HSE06 hybrid DFT run on 3C-carborundum [F-43m], antisite Si on the C sublattice (Si_{C}), 3C polytype, charge +1, spin 1/2, about Cs symmetry, nucleus: Si with 4 Si at 2.16 to 2.24 Å, part of the defect and with the most spin (remark: the isotropic part lacks core polarization) finished: ²⁹Si isotropic hf coupling (Axx + Ayy + Azz)/3 = 0.22 MHz, b(²⁹Si) (A∥ = a + 2b) = -43.0 MHz
PBEsol on HSE06 geometries run on diamond cubic elemental silicon [Fd-3m], interstitial Ti (Ti_{i}), charge 0, spin 1, about C3v symmetry, nucleus: Si with 4 Si at 2.36 Å, 5.96 Å from the atom with the most spin, mean of 3 alike (remark: the ground state is unsure; the isotropic part lacks core polarization) finished: ²⁹Si isotropic hf coupling (Axx + Ayy + Azz)/3 = 2.11 MHz, b(²⁹Si) (A∥ = a + 2b) = -0.14 MHz